CoNi [Pmma]; DFT-r2SCAN; interband contribution to ε_2 at 3 eV 13; interband contribution to ε_2 at 5 eV 3.9
spessartine garnet Mn3Al2Si3O12; r²SCAN+U; electron band mass 0.47 m₀
YPd7Sn2 [I4/mmm]; DFT-r2SCAN; unscreened Drude plasma frequency ħω_p 4.44 eV; lowest bare plasma energy over all polarisations 4.38 eV; LSPR quality factor −ε′/ε″ (λ = 633 nm) 0.01; solar-weighted absorptance of an optically thick sample 43 %; visible light transmittance of a 10 nm film 22 %; spectral width of the hyperbolic regime 0.00 eV
YNiPt [Imma]; DFT-r2SCAN (remark: metallic, and in good metals electrons carry most of the heat); electronic thermal conductivity at 300 K from the Wiedemann–Franz law (PBEsol) 30 W/mK; B/G 2.33; v_l 4.66 km s⁻¹; v_t 2.43 km s⁻¹; average speed of sound 2.72 km s⁻¹; Debye temperature T_D 316 K; minimal lattice thermal conductivity (k_min) 0.81 W/mK
Y3Pt3Al8 [C2/m]; DFT-r2SCAN; ratio of absorption cross-section to particle volume for a small sphere suspended in water at wavelengths of 400 to 700 nm 15 μm²/μm³; ratio of absorption cross-section to particle volume for a small sphere suspended in water at wavelengths of 700 to 1350 nm 4.5 μm²/μm³
La3Ag3Zn8 [Immm]; DFT-r2SCAN; number of 5d electrons per lanthanum atom in filled states 3.0; La 5d-band center vs. E_F (occupied states) -2.09 eV; number of 4f electrons per lanthanum atom in filled states 0.2; La 4f-band center vs. E_F (occupied states) -1.51 eV; number of 4d electrons per silver atom in filled states 9.8; Ag 4d-band center vs. E_F (occupied states) -5.03 eV
CsGd2F7 [Cmmm]; DFT-r2SCAN; E_above_hull 27 meV atom⁻¹; E_coh 5.60 eV per atom; ρ 5.17 g/cc
BaSnSeS [P63mc]; DFT-HSE06; computed minimum direct band gap 1.43 eV; computed band gap in the presence of spin-orbit coupling 1.03 eV; computed minimum direct band gap with spin-orbit coupling 1.22 eV
InGaMoO6 [P42nm]; DFT-r2SCAN; V/N 11.3 Å^3/atom
C4H7N5O [P-1]; r²SCAN+rVV10; electron mass 14° off the [1−10] direction 1.4 m₀; electron mass 10° off the [101] direction 2.5 m₀; electron mass 13° off the [11−1] direction 4.4 m₀
AgRuTeO6 [P-31c]; DFT-r2SCAN; average Bader volume of Ag 17.5 Å³; average Bader volume of Ru 10.2 Å³; average Bader volume of Te 9.0 Å³; average Bader volume of O 13.3 Å³
Bi2SbS4I [C2/m]; r²SCAN+SOC; r²SCAN energy gap with spin-orbit interaction 0.17 eV
PdVSe5 [Cmcm]; r²SCAN+rVV10; real permittivity ε′ at 633 nm 1.5; imaginary part of the dielectric function at 633 nm 15
Ca2CoRu3Ge4 [P-4m2]; DFT-r2SCAN (remark: metallic, and in good metals electrons carry most of the heat); B/G 1.96; v_l 5.10 km s⁻¹; v_t 2.81 km s⁻¹; average speed of sound 3.13 km s⁻¹; Debye temperature T_D 359 K; minimal lattice thermal conductivity (k_min) 0.88 W/mK
LaY2RhAl3Si2 [Amm2]; DFT-r2SCAN; ratio of absorption cross-section to particle volume for a small sphere suspended in water at wavelengths of 400 to 700 nm 11 μm²/μm³; ratio of absorption cross-section to particle volume for a small sphere suspended in water at wavelengths of 700 to 1350 nm 3.7 μm²/μm³
CaMg3Zn3 [P21/m]; DFT-r2SCAN; DOS(E_F) 0.40 per eV per atom
Sr3BiRhO6 [R-3c]; DFT-r2SCAN; average Bader volume of Sr 16.2 Å³; average Bader volume of Bi 19.4 Å³; average Bader volume of Rh 11.4 Å³; average Bader volume of O 13.6 Å³
ungemachite (K3Na8Fe(NO3)2(SO4)6·6H2O); r²SCAN+U+rVV10; m(Fe) 4.05 μB
YPtCrO6 [P-31c]; DFT-HSE06; computed minimum direct band gap 0.85 eV
Sr2IrGa7 [P-4m2]; DFT-r2SCAN; V/N 20.1 Å^3/atom
SrAg2Zn3 [P6/mmm]; DFT-r2SCAN; interband contribution to ε_2 at 0.5 eV 59; interband contribution to ε_2 at 0.75 eV 36; interband contribution to ε_2 at 1 eV 26; interband contribution to ε_2 at 1.25 eV 18; interband contribution to ε_2 at 1.5 eV 12; interband contribution to ε_2 at 2 eV 11
InCr4Se8 [F-43m]; DFT-HSE06; computed energy band gap 0.00 eV
Sr2Cu4GeP3 [P-4m2]; DFT-r2SCAN; number of 3p electrons per phosphorus atom in filled states 4.3; P 3p-band center vs. E_F (occupied states) -3.43 eV
Mg5InSn6 [Immm]; DFT-r2SCAN (remark: metallic, and in good metals electrons carry most of the heat); B/G 4.96; v_l 3.41 km s⁻¹; v_t 1.36 km s⁻¹; average speed of sound 1.54 km s⁻¹; Debye temperature T_D 159 K; minimal lattice thermal conductivity (k_min) 0.41 W/mK